a-HfO2 with a surface OH coverage of 6.7 per nm², MoO2Cl2 adsorbed on a full inhibitor layer of trimethoxy(propyl)silane (bound by Si(nPr)(OMe)3 + H* → SiC5H13O2* + CH4O; 2.5 per nm²), less one molecule per cell,, cell footprint 1.19 nm² / transition-state theory on ωB97M-V//r2SCAN+rVV10 (remark: not checked against measurements; one patch of a glass that a learned potential made; with estimated vibrations) / k_B T² d ln k_des/dT for molecular desorption at 400 °C: 1.52 eV / log10 k_des (k_des in s⁻¹) for desorption of the intact molecule at 250 °C: 2.5 / log10 k_des (k_des in s⁻¹) for desorption of the intact molecule at 400 °C: 5.8 / log10 k_des (k_des in s⁻¹) for desorption of the intact molecule at 550 °C: 7.9
gas-phase reaction Sc(Me-amd)Cp2 → Sc(CH3NC(CH2)NCH3)Cp + CpH, Me-amd: N,N'-dimethylacetamidinate / PBE0-D3(BJ) / ν‡ (magnitude of the imaginary frequency): 667 1/cm / transition-state C–H bond length for the bond being broken: 1.688 angstrom / transition-state Sc–C bond length for the bond being broken: 3.131 angstrom / C-H bond length in the transition state (forming bond): 1.262 angstrom
W(CO)6 adsorbate on a clean TiSi2(001) substrate (C54 phase), undissociated, 0.64 molecules/nm² / r2SCAN+rVV10 (remark: not checked against measurements; the thin slab distorts; the surface is metastable, as it has a lower form; at best metastable, as a reacted form is lower in r2SCAN+rVV10) / E_ads (negative for stable adsorption): -3.05 eV
low-density non-crystalline InGaZnO4 (mass density 5.24 g/cm³), O atom (bonded to 2 In and 1 Ga; 2.88 Å from the defect) at interstitial H (charge -1; as a hydroxyl; nearest metals Ga at 2.5 Å, In at 2.8 Å, Zn at 3.1 Å, Ga at 3.2 Å and Zn at 5.4 Å) / r²SCAN (remark: such values missed their lab check; a learned potential made the glass; it may ionize in a larger cell; metals trap two of the electrons, and in HSE06 such forms are almost never as stable as charge +1; includes a lasting rearrangement of the glass) / ¹⁷O C_Q: 4.00 MHz / quadrupolar asymmetry parameter η_Q: 0.63
gaseous SnMe3(Me-amd), Me-amd: N,N'-dimethylacetamidinato / PBE0-D3(BJ) / molecular dipole moment: 1.75 D / highest occupied molecular orbital (HOMO) energy: -5.77 eV / calculated ΔE_HOMO-LUMO: 5.43 eV / zero point energy: 626.6 kJ/mol / S° at T = 298 K: 548 J/(mol K) / harmonic frequency of the strongest IR band: 1677 1/cm
the gas-phase dissociative ionization e⁻ + Se(NMe2)2 → Se(NMe2) + NMe2⁺ + 2 e⁻ / r2SCAN-D4//ωB97X-D3(BJ) (remark: not checked against measurements; a ground state's spin is unsure; the ion is taken intact, though it has a lower isomer) / thermochemical threshold E_th(0 K): 10.15 eV
formation of [Cu(NCS)(H2O)3] from [Cu(H2O)4]⁺ and NCS⁻ in aqueous solution with loss of H2O, ligand, in any protonation state: thiocyanate / ωB97M-V/SMD//B3LYP-D4 with 12 explicit outer waters (remark: this method missed its lab check; the method's mean absolute error on like measurements is 1.8 log units) / binding constant expressed as log10 K at 25 °C: 5.2 / standard-state reaction Gibbs free energy (25 °C): -29.6 kJ/mol
third transition state in the aqueous cleavage of the In-O bond of [In(OH)3-OSi(OH)3]⁻ (a cluster model of a silicate of In) by HF with H3O⁺, 3 further explicit waters, etchant at 1 mol/L, its parts already together, a path on which the metal first binds the new group; at this point: In-O breaks / ωB97M-V/SMD//B3LYP-D4 / In-O Wiberg bond order (bond to the leaving group): 0.05 / q_IAO(central In): 1.63 e / IAO charge on the leaving O: -0.90 e
polar orthorhombic (Pca21) ZrO2 with Ti on 6.25% of the cation sites, (111) film at -2% biaxial strain, one quasi-random Zr30Ti2O64 cell, uniform polarization reversal through the tetragonal structure / HSE06 on r2SCAN+rVV10 geometries (remark: not checked against measurements) / polarisation switching barrier: 21.4 meV per formula unit
polar orthorhombic Hf0.5Zr0.5O2 (space group 29) with cation-site Y at 12.5% and compensating O vacancies on 3.12% of the O sublattice, stress-free, one Hf14Zr14Y4O62 SQS, homogeneous ferroelectric reversal, oxygen shifting across the cation planes via the Pbcm phase / GGA-PBEsol (remark: the same calculation in r2SCAN+rVV10 missed its lab check; real films switch at far lower fields) / intrinsic coercive field from max. dE/dP along the path, forward switching: 21.4 MV/cm / ideal coercive field from the steepest point of the switching energy profile, backward: 28.5 MV/cm
polar orthorhombic (Pca21) HfO2 with Sc on 6.25% of the cation sites and compensating vacancies on 1.56% of the O sites, clamped to the polar phase's (001) plane at -3% biaxial strain, in its own lowest orientation, one quasi-random Hf30Sc2O63 cell / HSE06 on r2SCAN+rVV10 geometries (remark: not checked against measurements) / calculated bandgap energy (counting any defect levels): 5.07 eV
[Ti(OH)(H2O)5]³⁺ complex in water, singlet with an octahedral ligand arrangement / ωB97M-V/SMD//B3LYP-D4 with no outer waters / Ti–OH Wiberg bond index: 1.49 / lowest Ti–OH2 Wiberg bond index: 0.37 / highest WBI among the Ti–H2O bonds: 0.50
low quartz (O2Si), Zn-for-Si substitution, charge -1, spin 1/2, about C2 symmetry, nucleus: Si with 4 O at 1.59 to 1.63 Å, 1.59 Å from the atom with the most spin, mean of 2 alike / PBEsol on HSE06 geometries / Voronoi spin population of the atom: 0.003 electrons
GeOF → GeO + F (gas phase) / B2GP-PLYP-D3(BJ)//ωB97X-D3(BJ) (remark: not checked against measurements) / dissociation energy at 0 K: 2.29 eV
hydroxylated monoclinic ZrO2(-111), with 4.5 bridging OH per nm², reaction O-H* + Ru(PhEt)(Et-chd) → O-Ru(PhEt)(Et-chd·H)* (Ru(PhEt)(Et-chd) = (1-ethyl-1,4-cyclohexadiene)(ethylbenzene)ruthenium), 1.33 nm² cell / r2SCAN+rVV10 / length of the H-C bond created by the reaction, measured in the product: 1.09 angstrom / length of the Ru-O bond created by the reaction, measured in the product: 2.24 angstrom
fourth transition state in the aqueous cleavage of the Si-O bond of SiF3-OPO(OH)2 (a cluster model of phosphosilicate glass) by HF, 3 further explicit waters, etchant at 1 mol/L, associative path; at this point: Si-O breaks and H transfer / ωB97M-V/SMD//B3LYP-D4 / Si-O Wiberg bond order (bond to the leaving group): 0.05 / q_IAO(central Si): 2.07 e / IAO charge on the leaving O: -0.86 e
gas-phase ion-pair formation e⁻ + IrCp(C2Me2)(CO) → Ir(C2Me2)(CO)⁺ + Cp⁻ + e⁻, C2Me2: 2-butyne / ωB97M-V//ωB97X-D3(BJ) (remark: not checked against measurements) / thermochemical threshold E_th(0 K): 9.06 eV
H⁻ formation from gaseous CHCl2I by electron-induced ion-pair dissociation, leaving CCl2I⁺ / ωB97M-V//ωB97X-D3(BJ) (remark: not checked against measurements) / thermochemical threshold E_th(0 K): 10.93 eV
cubic Ta in Im-3m, No. 229, Au–vacancy pair, at the lowest point of the migration energy curve / r²SCAN (remark: the same calculation in PBEsol missed its lab check) / lowest eigenvalue of the elastic dipole tensor (positive for lattice expansion): -12.8 eV / intermediate eigenvalue of the elastic dipole tensor (positive for lattice expansion): -12.8 eV / largest principal value of the elastic dipole tensor (positive for lattice expansion): -11.8 eV
hydroxylated wurtzite ZnO(10-10), with 3.0 terminal OH, 3.0 bridging OH and 3.0 H2O per nm², reaction O-H* + ZrCl4 → O-ZrCl3* + HCl (first ligand exchange), cell cross-section 1.34 nm² parallel to the surface / transition-state theory on HSE06-D3(BJ)//r2SCAN+rVV10 (remark: r2SCAN+rVV10 missed its lab check on barriers; other bonds change too; the saddle may be that of another motion) / log10 of the rate constant in s⁻¹ from the adsorbed state at 100 °C: -4.8 / log10 of the rate constant in s⁻¹ from the adsorbed state at 200 °C: -1.3 / log10 of the rate constant in s⁻¹ from the adsorbed state at 300 °C: 1.0 / log10 of the rate constant in s⁻¹ from the adsorbed state at 400 °C: 2.6
amorphous In-Zn-O with In:Zn = 1:2, O atom (neighbours Zn at 1.93 Å (which has 3 O), Zn at 1.96 Å (4 O), Zn at 1.98 Å (4 O), In at 2.35 Å (6 O); 2.64 Å from the defect) at interstitial H (charge 0; as H on metal; nearest metals Zn at 1.8 Å, Zn at 1.8 Å, In at 3.0 Å, In at 3.1 Å and Zn at 3.2 Å) / HSE06 on r2SCAN geometries (remark: a learned potential made the glass; the structure isn't a minimum in HSE06; this form is never the stable one in HSE06) / ¹⁷O isotropic hyperfine coupling constant: -15.2 MHz / smallest-magnitude principal value of the ¹⁷O hyperfine tensor: -0.2 MHz / principal ¹⁷O hyperfine coupling constant of intermediate magnitude: -0.5 MHz / largest-magnitude ¹⁷O A-tensor principal component: -44.9 MHz
gas-phase dissociation SnMe2(SiH3) → SnMe(SiH3) + CH3 / r2SCAN-D4//ωB97X-D3(BJ) (remark: not checked against measurements) / dissociation energy at 0 K: 1.76 eV
w-ZnO:Ca with Ca at 4.17% of cation sites, stress-free, Zn46Ca2O48 SQS supercell, one configuration / r²SCAN (remark: not checked against measurements) / lattice constant a: 3.257 angstrom / cell parameter c: 5.224 angstrom
bare Cu(111), reaction Hf(MeCp)2Me(OMe) → Hf(MeCp)2(OMe)* + Me* (Hf(MeCp)2Me(OMe) = methoxo(methyl)bis(methylcyclopentadienyl)hafnium) at a full inhibitor layer of pyridine (bound by pyridine → C5H4N* + ½ H2; 4.7 per nm²), less one molecule per cell,, 1.48 nm² cell / rev-vdW-DF2//r2SCAN+rVV10 (remark: not checked against measurements; a product has no bond to the surface, and might desorb) / final-state energy with products adsorbed, relative to reactants at infinite separation: 0.57 eV
rutile GeO2 in P4_2/mnm, No. 136, C-for-Ge substitution, chemical potentials referenced to the elemental phases / rev-vdW-DF2 with HSE06 band edges (remark: not checked against measurements) / ΔH_f (E_F = E_VBM + E_g/2): 4.86 eV / lowest-formation-energy charge state at midgap: 0.00 e
polar orthorhombic Hf0.5Zr0.5O2 (space group 29) with cation-site Sc at 6.25% and compensating O vacancies on 1.56% of the O sublattice, (111) film, -3% epitaxial strain, one Hf15Zr15Sc2O63 SQS supercell / DFT-LDA (remark: not checked against measurements) / lattice constant a: 5.117 angstrom / cell parameter b: 4.944 angstrom / cell parameter c: 4.989 angstrom
(0001)-oriented α-Al2O3 with its surface hydroxylated to 15.3 bridging OH per nm², F atom (bonded to W) of intact adsorbed WF6, adsorbed at a surface density of 0.73 × 10¹⁴ per cm² / r2SCAN on r2SCAN+rVV10 geometries (remark: a bond of the surface opens; less sure, as electrons probably drifted into a level that the hole pulls down) / Bader atomic charge q(F) in the core-hole final state, hole charge counted: 0.07 e / adsorbate's uptake of Bader electrons in response to core ionisation (overstates the charge transfer): 0.35
polar orthorhombic (Pca21) ZrO2 with Lu on 12.5% of the cation sites and Ta on 12.5% of the cation sites, stress-free, one quasi-random Zr24Lu4Ta4O64 cell, lowest unconstrained path found for polarization reversal in 32 formula units / GGA-PBEsol (remark: not checked against measurements) / polarisation switching barrier: 30.4 meV per formula unit
Pbcn-phase HfO2 with In and Ta substituting 6.25% and 6.25% of the cations, respectively, stress-free, Hf28In2Ta2O64 SQS supercell, one configuration / DFT-LDA (remark: not checked against measurements) / shortest cell edge in the pseudocubic setting: 4.872 angstrom / pseudocubic lattice parameter b_pc, with a_pc ≤ b_pc ≤ c_pc: 5.148 angstrom / longest pseudocubic axis: 5.655 angstrom
otherwise H-passivated Si(110) surface, reaction Si2H6(g) → Si2H5* + H* (dissociative adsorption) at two bonded surface atoms (bare Si and bare Si), cell cross-section 1.25 nm² parallel to the surface / rev-vdW-DF2//r2SCAN+rVV10 (remark: not checked against measurements) / precursor-state adsorption energy before reaction (negative = bound): -0.48 eV / ΔE_rxn from the separated reactants to the product: -2.21 eV
fluorine-passivated β-Ga2O3(010) with 11.6 fluorine atoms per nm², reaction Ga* + 3 F* + 3 H2(g) → Ga vacancy + GaH3(g) + 3 HF(g) at a top Ga atom (originally bonded to 3 F and 2 O), simulation cell with a 1.37 nm² cross-section parallel to the surface / ωB97M-V//r2SCAN+rVV10 (remark: r2SCAN+rVV10 missed its lab check on which materials etch; the surface is metastable, as it has a lower form) / total reaction energy per atom removed: 6.55 eV
hydroxylated bixbyite In2O3(111) (3.4 bridging OH nm⁻²), reaction O-H* + O-ZnEt* → (O)2Zn* + C2H6 (later ligand exchange; following O-H* + ZnEt2 → O-ZnEt* + C2H6; the grafted Zn is bonded to one O and one OH of the surface), cell cross-section 1.78 nm² parallel to the surface / HSE06-D3(BJ)//r2SCAN+rVV10 (remark: not checked against measurements) / reaction energy to the separated products at the best site found: 1.27 eV